With r²SCAN, we obtain for the neutral point defect O_i in tetragonal GePt2 (No. 139) (supercell size: 24 atoms) a maximum host-atom displacement of 0.576 Å.